DFT results

(120)-oriented KGeON surface (space group Pca2_1), terminated by K (out of KGe) over O, N, Ge (out of KGe) and K, from the bulk band edges by HSE06 hybrid DFT → electron affinity (EA) 0.3 eV
(101)-oriented Sr3Ti2O5F4 surface (space group I4/mmm), terminated by a half layer of Sr over O, from the bulk band edges by HSE06 hybrid DFT → electron affinity (EA) 2.2 eV
C7H8CuIN2O (space group P-1), (010) surface, ending in H (out of CH) over 2 H, C, H, CO, C, CNH2, C, C (out of CH) and CH, from the bulk band edges by HSE06 hybrid DFT → electron affinity (EA) 1.8 eV
(110)-oriented cesium hydrosulfide surface (space group I4/m), terminated by H over Cs2S2, from the bulk band edges by r2SCAN+rVV10 → electron affinity (EA) 0.7 eV
In2SnTe (space group I-42d), (101) surface, ending in half a plane of In over Te, from the bulk band edges by r2SCAN+rVV10 → electron affinity (EA) 4.5 eV
(100)-oriented silver thiophosphate surface (space group Pmn2_1), terminated by AgS over AgPS2, from the bulk band edges by r2SCAN meta-GGA → electron affinity (EA) 4.1 eV
(20-1)-oriented niobium tetrabromide surface (space group C2/m), terminated by 3 Br over Br, from the bulk band edges by r2SCAN+rVV10 → electron affinity (EA) 5.3 eV
(001)-oriented Cs3NpO2Cl4 surface (space group C2/c), terminated by a half layer of Cs over CsOCl, from the bulk band edges by HSE06 hybrid DFT → electron affinity (EA) 1.2 eV
(13-3)-oriented Mg3Se2S surface (space group Cc), terminated by Mg3Se2S over Mg3Se2S, from the bulk band edges by HSE06 hybrid DFT → electron affinity (EA) 3.0 eV
(10-17)-oriented Ca2SeS surface (space group R-3m), terminated by a half layer of Se over Ca, from the bulk band edges by r2SCAN meta-GGA → electron affinity (EA) 2.9 eV
(110)-oriented GaMoO4 surface (space group I4_1md), terminated by 2 O over GaMo, from the bulk band edges by HSE06 hybrid DFT → electron affinity (EA) 4.7 eV
(110)-oriented SrAlNbO5 surface (space group C2/c), terminated by Sr over O, from the bulk band edges by r2SCAN meta-GGA → electron affinity (EA) 0.6 eV
KCr5S8 (space group C2/m), (20-1) surface, ending in half a plane of K over CrS, from the bulk band edges by HSE06 hybrid DFT → electron affinity (EA) 3.0 eV
(01-12)-oriented quartz-type gallium arsenate surface, terminated by O over O, from the bulk band edges by HSE06 hybrid DFT → electron affinity (EA) 4.2 eV
(010)-oriented AsTeS2 surface (space group P1), terminated by S over AsTe, from the bulk band edges by HSE06 hybrid DFT → electron affinity (EA) 4.0 eV
(001)-oriented Mg2CdZn2Te5 surface (space group I-4m2), terminated by a half layer of Zn over Te and Mg, from the bulk band edges by r2SCAN+rVV10 → electron affinity (EA) 3.6 eV